## triclinic Zr₈OsRu (P1̄)
HSE06 results
average volume per atom: 21 Å3/atom